First-principles data

PBE gives the (1 0 1) facet of defect stannite In2ZnSe4 (film thickness 5.2 Å) an electron affinity of 4.82 eV.